Simulation summary

Crystal, Symmetry, Method, Volume per atom [Å³/atom]
trigonal Ga2AlPSb2, P3m1, PBEsol, 25.9
tetragonal Cs2PbSnBr6, P4/mmm, PBEsol, 39.2
monoclinic W3TaMo2B2P2, Pm, PBE, 13.3
tetragonal MgSn3O4, I4mm, SevenNet-0+D3(BJ) (machine-learned potential), 16.9